| Compound | System | Method | Remark | Shift of the top interface's electron barrier from the stoichiometric interface's [eV] |
|---|---|---|---|---|
| polar orthorhombic Hf0.5Zr0.5O2(111) thin film (space group Pca2_1) with rhodium (111) top and bottom electrodes shorted together | 6 cation planes thick, ordered alloy, fcc Rh strained to fit the film, abrupt single-domain model, polarization counted from cubic fluorite, with 1/2 O added and 1/2 H added for each outermost cation at its top interface, polarized away from the top interface | RPBE on r²SCAN+rVV10 geometries | not checked against measurements | 0.20 |
| orthorhombic (Pca2_1) Hf0.5Zr0.5O2(001) ferroelectric capacitor with Ti-terminated TiN(111) electrodes at zero bias | 8 cation planes thick, ordered alloy, rock-salt TiN strained to fit the film, abrupt single-domain model, polarization counted from cubic fluorite, with Ti in place of all the outermost cations at its top interface, polarized toward the top interface | r²SCAN+rVV10 | not checked against measurements; sensitive to spin; electrons in the film probably pin an interface's barrier; the film became distorted at an interface; the reference film became distorted at an interface | 0.25 |